DFT results

InGaZnO₄ (P2/m, no. 10), point defect P_O, ordered cations, at the O site with nearest neighbours 3 In + 1 Zn (d_avg = 2.12 Å), spin moment 1 μB in the +6 charge state and 0 μB in the +5 charge state by DD-r2SCAN (remark: it has rearranged away from the named sites; one charge is never the lowest (negative U); an unsure charge correction; such values missed their lab check) -> vertical optical emission energy, conduction band to defect, charge +6 before capture 2.06 eV, vertical absorption energy for exciting a valence band electron to the defect at charge +6 2.02 eV
p(2×1)-O/Mo(110) (0.5 ML, threefold hollow), intact adsorbed butanal, coverage 0.89 × 10¹⁴ cm⁻² by r2SCAN on r2SCAN+rVV10 geometries -> work function of the adsorbate-covered surface 4.77 eV
Si–C bond cleavage by aqueous HF₂⁻ in the low-k organosilicate cluster model Si(OSiH₃)₃-CH₃, microsolvated by 3 extra waters, 1 mol/L etchant, associative route by ωB97M-V/SMD//B3LYP-D4 (remark: this method missed its lab check) -> Gibbs free energy of activation ΔG‡ at 25 °C for the greatest climb from the reactants or any previously reached minimum 159.4 kJ/mol, log10 of the Eyring rate constant per bond (s⁻¹) at 25 °C and 1 M etchant -15.1, log10 of the bimolecular Eyring rate constant per bond (L mol⁻¹ s⁻¹, 25 °C, dilute limit) -15.1
the aqueous cleavage of the Ga-O bond of Ga(OH)2(H2O)-OIn(OH)2(H2O) (a cluster model of an oxide of In, Ga, Zn or Sn, such as IGZO or ITO) by HF with H3O⁺, 3 further explicit waters, etchant at 1 mol/L, its parts already together, a path on which the metal first binds the new group by ωB97M-V/SMD//B3LYP-D4 (remark: this method missed its lab check; the metal has fewer neighbors than in many solids, so may react far more easily than its film; the metal may hold too few waters; ωB97M-V's barriers on metals are below measured ones; forms with a further bridge, which can be much lower, were left out) -> Gibbs free energy of activation ΔG‡ at 25 °C for the greatest climb from the reactants or any previously reached minimum 57.3 kJ/mol, per-bond log10 TST rate (rate in s⁻¹) for 1 M preassociated etchant at T = 25 °C 2.8
hydroxylated m-ZrO₂(1̄11) at a bridging OH coverage of 4.5 nm⁻², surface Zr atom (bonded to 6 O, and to F of the adsorbate; 1.5 Å below the adsorbate-free surface's top heavy atom; one of 2 alike) beside reacted ClF3 (split into ClF (on O) and 2 × F (on Zr)), coverage 0.75 × 10¹⁴ cm⁻² by r2SCAN+rVV10 (remark: other products may be lower) -> length of the shortest zirconium–oxygen bond 2.08 Å, longest Zr–O bond length 2.33 Å, Zr(surface)-F(adsorbate) bond distance 2.06 Å
a-SiO₂ (4.1 OH/nm²), reaction O-H* + MoCp2H2 → O-MoH(C5H5)2* + H2 (MoCp2H2 = bis(cyclopentadienyl)dihydridomolybdenum) at a full inhibitor layer of bis(dimethylamino)dimethylsilane (bound by SiMe2(NMe2)2 + H* → SiC4H12N* + C2H7N; 2.1 per nm²), cell footprint 1.45 nm², gas pressure set to 10 Pa by transition-state theory on r2SCAN+rVV10 (remark: not checked against measurements; one patch of a glass that a learned potential made; the separated products may be too high; the slab has a lower form; with estimated vibrations) -> Arrhenius activation energy for desorption of the gaseous product at 250 °C 0.09 eV, lg(A/s⁻¹), desorption of the gaseous product, T = 250 °C 12.3, log10 of the rate coefficient for desorption of the gaseous product in s⁻¹ at 250 °C 11.5
polar o-ZrO₂ with 3.12% of the cations replaced by Ti, zero external stress, single Zr₃₁TiO₆₄ SQS cell, concerted ferroelectric switching via tetragonal geometry by HSE06 on r2SCAN+rVV10 geometries -> calculated electronic band gap (at the transition state) 4.97 eV
the reaction SiH2CH3* → CH3* + SiH2* on Ru(0001) by r2SCAN+rVV10//rev-vdW-DF2 (remark: not checked against measurements; a bond is so stretched that an adsorbate may be little more than its pieces) -> reaction energy E_rxn, non-interacting separate adsorbates 0.40 eV
RuCpEt(CO)2 adsorbed on bare monoclinic WO3(001), 0.92 intact molecules per nm² by HSE06-D3//r2SCAN+rVV10 (remark: not checked against measurements) -> adsorbate binding energy Eb (more negative = stronger binding) -1.04 eV
In-doped β-Ga₂O₃ (C2/m, 8.33% of Ga sites substituted, 3.2×10²¹ cm⁻³), neutral dopant in a periodic supercell, site coordinated by 6 O, undoped r2SCAN lattice parameters, without SOC by TASK on r2SCAN geometries (remark: not checked against measurements) -> no. of free carriers per dopant (host conduction or valence band) 0.00
polar Pca2₁ phase of Hf₀.₅Zr₀.₅O₂ with 6.25 cat.% Er and compensating vacancies on 1.56% of O sites, Hf₁₅Zr₁₅Er₂O₆₃ SQS (one configuration), (111) film, in-plane strain 0% biaxial, single domain, long axis labelled 1, polarization axis labelled 3 with its sense taken from the fluorite parent by DFT-LDA (remark: not checked against measurements) -> stiffness tensor element c11 396 GPa, stiffness tensor element c22 392 GPa, stiffness tensor element c33 383 GPa, stiffness tensor element c23 135 GPa, stiffness tensor element c13 133 GPa, stiffness tensor element c12 167 GPa
the gas-phase protolysis Al(CH3)3 + HI → Al(CH3)2I + CH4 by transition-state theory with Eckart tunneling on ωB97M-V//ωB97X-D3(BJ) (remark: this method missed its lab check on rates) -> log10 of the per-collision reaction probability at 100 °C in the high-pressure limit -5.2, log10 of the per-collision reaction probability at 200 °C in the high-pressure limit -4.9, log10 of the per-collision reaction probability at 300 °C in the high-pressure limit -4.6, log10 of the per-collision reaction probability at 400 °C in the high-pressure limit -4.4
the gas-phase dissociative ionization e⁻ + Se(NH2)(OiPr) → Se(OiPr) + NH2⁺ + 2 e⁻ by r2SCAN-D4//ωB97X-D3(BJ) (remark: not checked against measurements) -> thermochemical reaction threshold ΔE(0 K) 13.49 eV
the first transition state in the aqueous cleavage of the In-N bond of In(OH)2(H2O)-NHIn(OH)2(H2O) (a cluster model of InN) by H2O2 (keeping its O-O bond), 3 further explicit waters, etchant at 1 mol/L, a path on which the metal first binds the new group; at this point: In-O forms and H transfer by ωB97M-V/SMD//B3LYP-D4 -> WBI of the In–N bond to the leaving group 0.52, IAO-derived charge of the indium center 1.61 e, charge of the departing N atom in the intrinsic atomic orbital basis -1.01 e, Wiberg bond index (WBI) for the incipient In–O bond 0.07
SiC (P6₃mc, no. 186), Ni_Si at the C-core 90° Shockley partial in the basal plane, 4H polytype, Burgers vector 1/3⟨1-100⟩, line along ⟨11-20⟩, glide plane (0001), core structure: glide set, with the double-period reconstruction, one defect per 12.3 Å of line by r2SCAN meta-GGA -> shortest bond length of Ni at the dislocation core in the -1 charge state 1.89 Å, Löwdin charge on Ni at the dislocation core in charge state -1 0.99 e, local magnetic moment of Ni at the dislocation core, charge state -1 (Hirshfeld partitioning) 0.73 Bohr magnetons, distance r from the core center, most stable site, charge state -1 0.6 Å, excess Voronoi cell volume in the defect-free core at its preferred segregation site (charge state -1) 5.9 %
V2N (P-31m), Ru migration by the interstitial mechanism by r2SCAN meta-GGA -> QTAIM charge of Ru in the ground-state configuration -1.47 e, magnetic moment of the ruthenium atom in the minimum-energy configuration 0.0 Bohr magnetons, ΔV_rel (ground state) 18.4 Å3, minimum Ru-V distance in the ground state 2.13 Å
H_i near the amorphous SiO₂/amorphous InGaZnO₄ interface, model 2, on the a-SiO₂ side, 0.9 Å from interface 2, bonds: 1 O at charge +1, 1 Zn at charge -1, Fermi level at the valence band maximum of a-InGaZnO₄, chemical potential from H₂ molecules by HSE06 hybrid DFT (remark: one site in one model; its depth differs with its charge; not checked against measurements) -> defect formation energy in charge state +1 -3.02 eV
zinc- and titanium-codoped wurtzite AlN, with 8.33% and 8.33% of cation sites occupied, respectively, (0001) film, -2% biaxial strain, one Al₄₀Zn₄Ti₄N₄₈ SQS by r2SCAN+rVV10 (remark: not checked against measurements) -> vL along c at constant D 10.49 km s⁻¹
bixbyite In₂O₃ (Ia3̄, no. 206), point defect Fe_In, charge +2, spin 3/2, on the In site with 6 O at a mean 2.18 Å, about S6 symmetry, nucleus: In with 6 O at 2.10 to 2.33 Å, 3.33 Å from the atom with the most spin, mean of 6 alike by DD-PBE0 on HSE06 geometries (remark: the sign means little, as η is near 1) -> NQCC of ¹¹⁵In 178 MHz
saddle-point configuration for an inward F hop at the Al(111) surface, F coverage 2.0 atoms/nm², between the most stable subsurface sites at depths of up to 2.15 Å and 2.15–4.3 Å by rev-vdW-DF2 -> lower of the two F vibrational frequencies perpendicular to the path (host atoms fixed) 144 cm-1, larger of the two fluorine normal-mode frequencies transverse to the reaction path with the host immobilized 409 cm-1
gaseous WCp2H, name: bis(cyclopentadienyl)hydridotungsten by r2SCAN-D4//ωB97X-D3(BJ) (remark: not checked against measurements) -> ionisation energy (vertical) 6.06 eV, adiabatic ionization potential 5.94 eV, EA_v 0.40 eV, EA_ad 0.58 eV, negative-ion vertical detachment energy 0.63 eV
gas-phase dissociative ionization e⁻ + InMe2(dmae) → InMe2 + dmae⁺ (rearranged) + 2 e⁻, dmae: 2-dimethylaminoethoxo by r2SCAN-D4//ωB97X-D3(BJ) (remark: not checked against measurements) -> thermochemical reaction threshold ΔE(0 K) 8.87 eV
Si2N2O (Cmc21), vacancy of Si, charge -1, spin 1/2, about C1 symmetry, nucleus: O with 2 Si at 1.63 Å, 2.59 Å from the atom with the most spin by r2SCAN on HSE06 geometries (remark: this charge is never the stable one) -> ¹⁷O quadrupolar coupling constant CQ -4.96 MHz, atomic spin population (Voronoi partitioning) 0.051 electrons
amorphous gallium-zinc oxide (1:2 Ga:Zn), O atom (neighbours Zn at 1.90 Å (which has 4 O), Zn at 1.92 Å (4 O), Zn at 2.01 Å (4 O), Zn at 2.08 Å (3 O); 3.35 Å from the defect) at an O vacancy (charge +1; the missing O was bonded to 1 Ga and 2 Zn; nearest metals Zn at 1.7 Å, Ga at 1.9 Å, Zn at 2.5 Å, Zn at 3.4 Å and Zn at 3.4 Å) by LAK on r2SCAN geometries (remark: not checked against measurements; a learned potential made the glass; this form is never the stable one in HSE06) -> isotropic component of the ¹⁷O hyperfine tensor -28.6 MHz, principal value of A(¹⁷O) with the smallest magnitude -19.9 MHz, principal ¹⁷O HFCC (middle in magnitude) -20.1 MHz, ¹⁷O hyperfine coupling Azz (largest-magnitude principal value) -45.8 MHz